First-principles data

HSE06 hybrid DFT predicts that Sb on O's site in La3SbO3 (C2/m) (site 4i at 0.06 0 0.2) (remark: further charges may be stable) has a (0/−) defect level above the top of the valence band of 0.00 eV and a (0/−) defect level below the bottom of the conduction band of 1.30 eV.

r2SCAN+rVV10 with HSE06 band edges gives a C vacancy (V_C) in C9H10N4S2 (P-1) (atomic position 2i: 0.09, 0.72, 0.44) a (0/−) defect level above the top of the valence band of 2.77 eV and a (0/−) defect level below the bottom of the conduction band of 1.43 eV.

HSE06 hybrid DFT gives a random alloy of AgAl0.5Ga0.5Se2 (I-42d) a calculated bandgap energy of 1.81 eV.

r2SCAN with HSE06 band edges gives Li on Zn's site in ZnAl2GeN4 (I-42m) (in equilibrium with the phases into which the crystal would decompose) (remark: further charges may be stable) a formation energy in the 0 charge state with the Fermi level at the valence band maximum of 2.29 eV and a formation energy in the -1 charge state with the Fermi level at the valence band maximum of 3.24 eV.